| Compound | Symmetry | System | Functional | Remark | Result |
|---|---|---|---|---|---|
| reaction Mo(C6H6)* → Mo(cyclo[CCHCHCHCHCH])* + H* on Si-terminated tetragonal MoSi2(112) precovered with 9.7 Si per nm² | - | periodic surface cell of 1.24 square nanometres | optB88-vdW//rev-vdW-DF2 | this method puts whole depositions too far uphill; the surface itself rearranges; the layer rearranges into a lower form than its reference; the layer has a lower arrangement that the search missed | energy of reaction with all species adsorbed separately 0.39 eV |
| ZnInGaO4 | R3m | B on In's site | HSE06 | - | shortest B–O separation, defect charge +2 1.49 Å; displacement of B from the lattice site in charge state +2 0.73 Å; shortest B–O separation, defect charge 0 1.42 Å; displacement of B from the lattice site in charge state 0 1.01 Å |
| aqueous-phase Si(CH₂SiH₃)(OH)₂-CH₂SiH₃ | - | reactant state, dash marks the bond to be attacked | B3LYP-D4/C-PCM | - | distance between the central Si and the leaving C 1.855 Å |
| reaction Rh(EtCp)* → Rh(cyclo[C(CHCH3)CHCHCHCH])* + H* on Rh(111) precovered with 3.0 I per nm² | - | periodic surface cell of 1.01 square nanometres | optB88-vdW//rev-vdW-DF2 | the same calculation in rev-vdW-DF2 missed its lab check on clean surfaces' barriers | activation barrier relative to the adsorbed reactant 0.99 eV; reverse barrier referenced to the products adsorbed separately 1.02 eV; transition-state energy relative to that on the clean surface, both referenced to the gas phase 0.14 eV |
| Al₂O₃(0001) (α phase, clean surface) | - | N atom (in C4H12NSi; bonded to 2 C and Si, and to Al of the surface) of reacted SiMe2(NMe2)2 (split into C4H12NSi (on Al and O) and C2H6N (on Al)), at a coverage of 0.73/nm² | HSE06 ΔSCF on r2SCAN+rVV10 geometries | not checked against measurements; other products may be lower | N 1s core-level binding energy minus that of N bonded to 2 C and one Si in SiMe2(NMe2)2(g) 1.02 eV |
| Ta (elemental tantalum) | Im3̄m | freestanding 0.7 nm (110) film, 3 layers of atoms, upper face decorated with ordered chlorine adatoms (6.5 nm⁻²), J ∥ [001], T = 300 K | RPBE on rescaled r2SCAN geometries | not checked against measurements | G_ball/W (ΔEF = -0.2 eV) 11.3 G₀/nm; G_ball/W (ΔEF = -0.1 eV) 11.9 G₀/nm; G_ball/W (ΔEF = +0.1 eV) 11.2 G₀/nm; G_ball/W (ΔEF = +0.2 eV) 10.5 G₀/nm |
| tetragonal (P42/nmc) Hf₀.₅Zr₀.₅O₂ co-doped with La on 3.12% and Gd on 3.12% of the cation sites, with compensating vacancies on 1.56% of the O sites | - | 0 GPa, Hf₁₅Zr₁₅LaGdO₆₃ quasirandom supercell, single configuration | HSE06 | not checked against measurements; the tetragonal cell is distorted, and is tetragonal only on average | shortest axis of the pseudocubic unit cell 5.111 Å; second-longest pseudocubic lattice parameter 5.114 Å; long-axis lattice parameter of the pseudocubic cell 5.203 Å |
| hydrogenated amorphous carbon with 36 atomic percent hydrogen (simulated as C₉₆H₅₄) | - | one triplet O2 molecule | transition-state theory on r2SCAN+rVV10 | not checked against measurements; the glass is a bond-switching model; the search can miss sites where the gas takes an electron or reacts; uncertain by an order of magnitude or more; a real film may be far more permeable; in some cells a lower path may be missing, or another electronic state may be lower, or the top is approximate, as no saddle converged | lg P at 200 °C (permeability P in mol/(m·s·Pa), dilute permeant, median over 5 cells) -29.2; lg P at 400 °C (permeability P in mol/(m·s·Pa), dilute permeant, median over 5 cells) -25.0 |
| the first transition state in the aqueous oxidation of the Ge-Si bond of Ge(GeH3)2(OH)-SiH3 (a cluster model of SiGe) by peracetic acid | - | 3 further explicit waters, etchant at 1 mol/L, multistep oxidation; at this point: Si-O forms | B3LYP-D4/C-PCM | the vibrations don't confirm a saddle | distance between the central Ge and the leaving Si 2.395 Å; magnitude of the imaginary vibrational frequency 26 cm-1 |
| aqueous cleavage of the Si-O bond of SiF3-OSi(OH)3 (a cluster model of SiO2) by water (helped by NH4⁺) | - | 3 additional explicit water molecules, 1 M etchant, associative mechanism | ωB97M-V/SMD//B3LYP-D4 | this method missed its lab check | ΔG(INT3, adduct) vs. separated reactants at 25 °C 30.6 kJ/mol; G(TS4) − G(separated reactants) for Si-O cleavage at 25 °C 39.5 kJ/mol; G(product complex) − G(separated reactants) at 25 °C 31.4 kJ/mol |
| cubic boron monoarsenide | - | point defect Mo_{B}, q = -1, n_def = 1 × 10²⁰ cm⁻³, no scattering by free carriers | HSE06 (partly with r2SCAN force constants) + T-matrix and Boltzmann transport | the same calculation in r2SCAN missed its lab check on dopants that give free carriers; from a small supercell, whose images affect the defect strongly | average phonon-defect scattering rate at 1.5 THz due to force-constant changes only 0.38 ns⁻¹; average phonon-defect scattering rate at 2 THz due to force-constant changes only 1.3 ns⁻¹; average phonon-defect scattering rate at 3 THz due to force-constant changes only 8.8 ns⁻¹; average phonon-defect scattering rate at 4 THz due to force-constant changes only 150 ns⁻¹; average phonon-defect scattering rate at 6 THz due to force-constant changes only 84 ns⁻¹; average phonon-defect scattering rate at 8 THz due to force-constant changes only 39 ns⁻¹ |
| bare Mo(110) slab | - | reaction Ru(tmm)(CO)3 → Ru(tmm)(CO)2* + CO* (Ru(tmm)(CO)3 = tricarbonyl(trimethylenemethane)ruthenium) at a full inhibitor layer of bis(dimethylamino)dimethylsilane (bound by SiMe2(NMe2)2 → SiC6H17N2* + ½ H2; 2.0 per nm²), less one molecule per cell,, 1.54 nm² periodic slab model | rev-vdW-DF2//r2SCAN+rVV10 | not checked against measurements; the inhibitors move aside, over an unknown barrier | ΔE, separated reactants → adsorbed products -4.43 eV |
| the gas-phase reaction In(dmap)3 + H2O → In(OH)(dmap)2 + Hdmap | - | dmap: 1-dimethylamino-2-propoxo | transition-state theory on ωB97M-V//PBE0-D3(BJ) | not checked against measurements; the saddle lies below the separated products; the reactants first form a complex; the barrier from the reactants' complex may be much higher | log10 of the pseudo-first-order rate coefficient (s⁻¹) at 200 °C under 100 Pa of the co-reactant 3.2; log10 of the pseudo-first-order rate coefficient (s⁻¹) at 300 °C under 100 Pa of the co-reactant 3.0; log10 of the pseudo-first-order rate coefficient (s⁻¹) at 400 °C under 100 Pa of the co-reactant 2.8 |
| bare silicon (001) surface with a 2×1 reconstruction | - | band of the symmetric Si-H stretch of SiH2 bonded to C and Ge (one mode per cell) at the reacting site after the step SiH3CH3(g) → SiH2CH3* + H* (at neighbouring atoms of two dimers in one row (bare Si and bare Ge)), slab model with a cell area of 2.4 nm² | rev-vdW-DF2 | the product may have lower forms | harmonic vibrational frequency 2129 cm-1 |
| α-cristobalite SiO₂(101) slab with single (Q3) silanols at a coverage of 4.9 nm⁻² | - | C atom (in C6H19AlN3; bonded to 3 H and N; C-N 1.44 Å; one of 4 alike) of reacted Al(NMe2)3 (turned into C6H19AlN3 (with H from the slab, on O)), at a coverage of 0.61/nm² | HSE06 ΔSCF on r2SCAN+rVV10 geometries | not checked against measurements; other products may be lower | C 1s CLS (reference: C bonded to 3 H and N in gas-phase Al(N(CH3)2)3) 0.15 eV |
| the reaction CH2C(O)CHC(CH2)O* + O* → CH2C(O)CHC(CH)O* + OH* on Ru(0001) | - | - | r2SCAN+rVV10//rev-vdW-DF2 | not checked against measurements | energy of reaction with all species adsorbed separately 1.23 eV |